Simulation summary

We ran BEEF-vdW on IrCo<sub>8</sub> (I4/mmm, tetragonal) and found that its magnetic moment is 1.52 Bohr magnetons per atom.
When bulk Ni3B (Pnma) is measured, the band gap is 0 eV (a metal, no gap). When the (100) surface of Ni<sub>3</sub>B (trinickel boride) (Cmcm, orthorhombic) (4.1 Å thick film) is calculated with HSE06, the calculated electronic band gap is 0.00 eV.
We ran r2SCAN on the Ge<sub>Ta</sub><sup>0</sup> defect in YTaGe (I4/mmm, tetragonal) (30-atom supercell, elemental reference states) and found that its defect formation energy is 0.17 eV.
We ran LDA on the (010) surface of Cs<sub>4</sub>RuO<sub>4</sub> (C2/m, monoclinic) (9.9 Å thick film) and found that its electron affinity χ is 2.38 eV.
In the lab, undoped InP (zinc blende, F-43m) shows a band gap of 1.34 eV (300 K). When the Ta<sub>In</sub> defect in zincblende indium monophosphide (F-43m, cubic) (substituted fraction x = 1/16) is calculated with LDA, the calculated width of the largest electronic gap close to E<sub>F</sub> is 0.721 eV and the calculated energy of the lowest unoccupied state relative to the highest occupied state is 0.000 eV.
We ran HSE12s on Mo<sub>3</sub>As (Pm-3n, cubic) and found that its density of electronic states g(E) within roughly 0.4 eV on either side of the Fermi level is 0.445 states/eV per atom.
We ran r2SCAN on MgScRhPt (P-42m, tetragonal) and found that its E<sub>f</sub> is -1.01 eV per atom.
When the S<sub>Te</sub> defect in stannite-type Cu<sub>2</sub>CdSnTe<sub>4</sub> (12.5% S substitution) is calculated with revPBE0 (remark: doubtful), the calculated width of the largest electronic gap close to E<sub>F</sub> is 1.138 eV.